cubic NbMnRuSn [F$\bar{4}$3m]; r²SCAN; nearest-neighbour bond length d(Mn–Sn) 2.76 Å; nearest-neighbour bond length d(Nb–Mn) 2.76 Å; nearest-neighbour bond length d(Nb–Ru) 2.76 Å
orthorhombic Ni$_5$Cu [Amm2]; r²SCAN; first-neighbor distance r(Ni–Ni) 2.42 Å; first-neighbor distance r(Cu–Cu) 2.46 Å
cubic TiRh$_7$ [Fm$\bar{3}$m]; r²SCAN; first-neighbor distance r(Rh–Rh) 2.69 Å; nearest-neighbour bond length d(Ti–Rh) 2.69 Å
triclinic K$_2$InTiI$_6$ [P1]; r²SCAN+U+rVV10; nearest-neighbour bond length d(Ti–I) 2.83 Å; nearest-neighbour bond length d(In–I) 3.28 Å; nearest-neighbour bond length d(K–I) 3.48 Å
Fr2NaEuF6 [Fm-3m]; r²SCAN; nearest-neighbour bond length d(Eu–F) 2.24 Å; nearest-neighbour bond length d(Na–F) 2.37 Å; nearest-neighbour bond length d(Fr–F) 3.26 Å
orthorhombic Sr$_3$In$_3$Al$_2$ [Cmcm]; r²SCAN; nearest-neighbour bond length d(In–Al) 2.85 Å; nearest-neighbour bond length d(Sr–In) 3.41 Å
monoclinic CoHf$_4$S$_8$ [C2/m]; r²SCAN; nearest-neighbour bond length d(Co–S) 2.48 Å; nearest-neighbour bond length d(Hf–S) 2.52 Å
ε-Fe$_3$C; r²SCAN; nearest-neighbour bond length d(Fe–C) 1.93 Å
orthorhombic Co$_5$Pd [Cmmm]; r²SCAN; first-neighbor distance r(Co–Co) 2.45 Å; nearest-neighbour bond length d(Co–Pd) 2.57 Å
rhombohedral ZrRu$_4$Ga$_3$ [R$\bar{3}$m]; r²SCAN; nearest-neighbour bond length d(Ru–Ga) 2.55 Å; nearest-neighbour bond length d(Zr–Ru) 2.69 Å
rhombohedral CsBiSe$_2$ [R$\bar{3}$m]; r²SCAN+rVV10; nearest-neighbour bond length d(Bi–Se) 2.97 Å; nearest-neighbour bond length d(Cs–Se) 3.56 Å
orthorhombic Zr$_3$RhAl$_3$ [Cmcm]; r²SCAN; nearest-neighbour bond length d(Rh–Al) 2.44 Å; first-neighbor distance r(Al–Al) 2.57 Å; nearest-neighbour bond length d(Zr–Al) 2.86 Å
Ti5Mo2Rh [Pbam]; r²SCAN; nearest-neighbour bond length d(Ti–Rh) 2.62 Å; nearest-neighbour bond length d(Ti–Mo) 2.63 Å
monoclinic Ta$_6$Mo$_3$Fe [P2$_1$/m]; r²SCAN; nearest-neighbour bond length d(Ta–Fe) 2.70 Å; nearest-neighbour bond length d(Ta–Mo) 2.71 Å; first-neighbor distance r(Ta–Ta) 2.78 Å
monoclinic Fe$_2$Pd$_8$Te [C2/m]; r²SCAN; nearest-neighbour bond length d(Fe–Pd) 2.54 Å; nearest-neighbour bond length d(Pd–Te) 2.68 Å
monoclinic Ba$_2$GeAsP [P2$_1$/m]; r²SCAN+rVV10; nearest-neighbour bond length d(Ge–As) 2.42 Å; nearest-neighbour bond length d(Ge–P) 2.47 Å; nearest-neighbour bond length d(Ba–P) 3.20 Å; nearest-neighbour bond length d(Ba–Ge) 3.31 Å
orthorhombic Pb$_2$FeO$_5$ [Cmcm]; r²SCAN+U; nearest-neighbour bond length d(Fe–O) 1.94 Å; nearest-neighbour bond length d(Pb–O) 2.18 Å
MnK5H8 [#65]; r²SCAN; nearest-neighbour bond length d(Mn–H) 1.67 Å; nearest-neighbour bond length d(K–H) 2.65 Å
Ag3MoCl8 [C222]; r²SCAN+U+rVV10; nearest-neighbour bond length d(Ag–Cl) 2.45 Å; nearest-neighbour bond length d(Mo–Cl) 2.45 Å
monoclinic NaTl$_2$YF$_6$ [C2/m]; r²SCAN; nearest-neighbour bond length d(Y–F) 2.17 Å; nearest-neighbour bond length d(Na–F) 2.28 Å; nearest-neighbour bond length d(Tl–F) 2.82 Å
Rb4PaU3S8 [R-3m]; r²SCAN+rVV10; nearest-neighbour bond length d(Pa–S) 2.79 Å; nearest-neighbour bond length d(U–S) 2.82 Å; nearest-neighbour bond length d(Rb–S) 3.29 Å
LaYPdCu [F-43m]; r²SCAN; nearest-neighbour bond length d(La–Cu) 3.10 Å; nearest-neighbour bond length d(La–Pd) 3.10 Å; nearest-neighbour bond length d(Y–Pd) 3.10 Å
orthorhombic Rh$_3$Zn [Cmmm]; r²SCAN; first-neighbor distance r(Rh–Rh) 2.67 Å; nearest-neighbour bond length d(Rh–Zn) 2.67 Å
orthorhombic Tm$_3$Pt [Pnma]; r²SCAN; nearest-neighbour bond length d(Tm–Pt) 2.74 Å
VAl [Pmma]; r²SCAN; first-neighbor distance r(V–V) 2.59 Å; first-neighbor distance r(Al–Al) 2.65 Å
tetragonal LaOS [I4/mmm]; r²SCAN; first-neighbor distance r(S–S) 2.10 Å; nearest-neighbour bond length d(La–O) 2.38 Å
Ti3TaRh [C2/m]; r²SCAN; nearest-neighbour bond length d(Ti–Rh) 2.64 Å; nearest-neighbour bond length d(Ti–Ta) 2.79 Å
Pb6MoO6(BO3)2 [Cmcm]; r²SCAN+rVV10; nearest-neighbour bond length d(B–O) 1.37 Å; nearest-neighbour bond length d(Mo–O) 1.77 Å; nearest-neighbour bond length d(Pb–O) 2.18 Å
orthorhombic LiCuFeO$_4$ [Imma]; r²SCAN+U; nearest-neighbour bond length d(Cu–O) 1.84 Å; nearest-neighbour bond length d(Fe–O) 1.85 Å; nearest-neighbour bond length d(Li–O) 1.97 Å
monoclinic In$_2$TiTa$_2$Se$_6$ [C2/m]; r²SCAN+rVV10; nearest-neighbour bond length d(Ti–Se) 2.55 Å; nearest-neighbour bond length d(Ta–Se) 2.56 Å; nearest-neighbour bond length d(In–Se) 2.92 Å
rhombohedral Yb$_2$(C$_3$H$_2$O$_6$)$_3$·6H$_2$O [R32]; r²SCAN+rVV10; nearest-neighbour bond length d(H–O) 0.97 Å; nearest-neighbour bond length d(C–O) 1.25 Å; nearest-neighbour bond length d(Yb–O) 2.29 Å
monoclinic C$_{11}$H$_{14}$O$_5$ [P2$_1$]; r²SCAN+rVV10; nearest-neighbour bond length d(H–O) 0.97 Å; nearest-neighbour bond length d(C–H) 1.08 Å; nearest-neighbour bond length d(C–O) 1.22 Å; first-neighbor distance r(C–C) 1.39 Å